| crystal | space group | method | atomic volume [Å³/atom] |
|---|---|---|---|
| F2NbO2Rb | Pc | r2SCAN | 15.9 |